Crystal, Space group, System, Method, Remark, E_f [eV]
Ir₂Al₃ intermetallic, #164, "neutral Al vacancy defect (v_Al) (6-fold site), 45-atom cell, Al-rich growth conditions", r2SCAN+SOC, -, 3.2
ScHf₄N₅ (scandium hafnium nitride), #166, "neutral Hf vacancy defect (v_Hf) (site 1 of 2), 30-atom host supercell, chemical potentials taken from the elemental phases", DFT-PBEsol, -, 2.6
LaYSeS, R3m, "neutral Se vacancy, 28-atom cell, from the pure elements", MS-PBEl, doubtful: it includes the strain energy of another functional's geometry, 4.1
Mg₆Ga₅Al intermetallic, #71, "neutral Mg vacancy defect (v_Mg) (next to 2 Al, 6 Ga and 4 Mg), 36-atom host supercell, chemical potentials taken from the elemental phases", DFT-PBEsol, -, 0.7
La₅Ru₂Zn intermetallic, #69, "neutral Ru vacancy defect (v_Ru), 32-atom host supercell, chemical potentials taken from the elemental phases", MACE-MPA-0 (machine-learned potential), -, 1.1
ordered Ag₇Sn₀.₅Ge₀.₅, #38, "neutral Ag vacancy defect (v_Ag) (site 4 of 7), 32-atom host supercell, chemical potentials taken from the elemental phases", DFT-PBEsol, -, 0.9
Ge₆Si₅C, #6, "neutral Si vacancy defect (v_Si) (site 1 of 5), 72-atom host supercell, chemical potentials taken from the elemental phases", DFT-r2SCAN, doubtful: a label or description may not fit the structure that was computed, 2.3
Ag₅CuSn₂ intermetallic, #42, "neutral Ag vacancy defect (v_Ag) (site 2 of 5), 32-atom host supercell, chemical potentials taken from the elemental phases", DFT-r2SCAN, -, 0.4
Ba₅In₂Sn intermetallic, #69, "neutral In antisite on the Sn site (In_Sn), 32-atom host supercell, chemical potentials taken from the elemental phases", DFT-PBEsol, -, 0.9
ordered AlP₀.₇₅As₀.₂₅, #38, "neutral As vacancy defect (v_As), 32-atom host supercell, chemical potentials taken from the elemental phases", PBEsol+D3, doubtful: it includes the strain energy of another functional's geometry, 4.0
Ta₃VCr₇Al intermetallic, #156, "neutral Cr vacancy defect (Va_Cr) (site 2 of 3), 36-atom host supercell, chemical potentials taken from the elemental phases", GAM, doubtful: it includes the strain energy of another functional's geometry, 3.5
Mg₃La₃AuIn₂ intermetallic, #157, "neutral In vacancy defect (v_In), 27-atom host supercell, chemical potentials taken from the elemental phases", DFT-r2SCAN, -, 2.0
InGaSe2, P3m1, "neutral Ga vacancy (site 2 of 2), 32-atom cell, from the pure elements", DFT (LDA), doubtful: it includes the strain energy of another functional's geometry, 2.2
W4Mo3, C2/m, "neutral W vacancy (next to 4 Mo and 4 W), 28-atom cell, Mo-rich", DFT-r2SCAN, -, 3.5
Sr₃Pd₂As₃ (strontium palladium arsenide), #11, "neutral Pd vacancy defect (v_Pd), 32-atom host supercell, chemical potentials taken from the elemental phases", DFT-PBEsol, -, 1.0
ordered InAs₀.₈Sb₀.₂, #8, "neutral As vacancy defect (v_As) (site 1 of 2), 30-atom host supercell, chemical potentials taken from the elemental phases", OFR2, doubtful: it includes the strain energy of another functional's geometry, 2.7
Y₂Cu₃GaGe₄ (yttrium copper gallium germanide), #115, "neutral Ge vacancy defect (v_Ge) (site 2 of 3), 30-atom host supercell, chemical potentials taken from the elemental phases", DFT-r2SCAN, -, 0.6
Mg₄ScZn₅ intermetallic, #123, "neutral Zn vacancy defect (v_Zn) (site 2 of 3), 40-atom host supercell, chemical potentials taken from the elemental phases", PET-MAD-S 1.6 (machine-learned potential), -, 1.1
ordered Cd₀.₇₅Zn₀.₂₅S₀.₇₅Se₀.₂₅, #38, "neutral S vacancy defect (v_S) (next to 3 Cd and 1 Zn), 32-atom host supercell, chemical potentials taken from the elemental phases", DFT-r2SCAN, -, 2.5
Pt4Ni4Ge5Si3, Cm, "neutral Ge vacancy (site 3 of 4), 32-atom cell, from the pure elements", r2SCAN+rVV10, doubtful: it includes the strain energy of another functional's geometry, 1.2
SrCeN₂ (strontium cerium nitride), #166, "neutral Sr vacancy defect (v_Sr), 28-atom host supercell, chemical potentials taken from the elemental phases", DFT-HSE06, doubtful: it includes the strain energy of another functional's geometry, 5.3
La₂HfRh₄Ge₃ (lanthanum hafnium rhodium germanide), #115, "neutral Ge vacancy defect (v_Ge) (4-fold site), 30-atom host supercell, chemical potentials taken from the elemental phases", DFT-r2SCAN, -, 3.0
PtAl3, Cmcm, "neutral Pt vacancy, 32-atom cell, Al-rich", LAK, doubtful: it includes the strain energy of another functional's geometry, 1.4
GaAl3P2As2, R3m, "neutral P vacancy (next to 3 Al and 1 Ga), 32-atom cell, from the pure elements", r2SCAN+D3(BJ), -, 4.5